crystal  symmetry  system  theory  remark  E_vac − EF [eV]  experimental value
InLiO  -  film with its surfaces parallel to the (110) planes, around 9 Å in thickness, indices relative to the ordered structure's axes, outermost In exchanged for Ag  DFT-PBE  -  4.3  -
(1 0 0) tetragonal LaPd2Al2 surface  P4/nmm  film 6.6 angstroms in thickness  DFT-PBEsol  -  3.8  -
Pt3Cd  Pm-3m  (111) surface, 11.5 Å film  DFT-r2SCAN  -  5.0  -
TiMoGe2  P-6m2  (010) surface, 4.5 Å film  DFT-PBE  -  3.8  -
Al2Cu  -  film with its surfaces parallel to the (100) planes, thickness ≈ 13 Å, Ir substituted for the outermost Cu  DFT-PBE  doubtful  4.4  -
(0 0 1) face-centered cubic Pt surface  -  film 5.9 angstroms in thickness  DFT-r2SCAN  -  5.7  Pt (Fm-3m): work function 5.4 eV (approximate)
(0 0 1) rock-salt InAs surface  -  film 16.9 angstroms in thickness  rSCAN  -  4.7  InAs (F-43m): work function 4.55 eV (300 K, photoelectric emission)
(1 1 0) tetragonal PdNiGaAl surface  P4mm  film 4.2 angstroms in thickness  DFT-PBEsol  -  4.8  -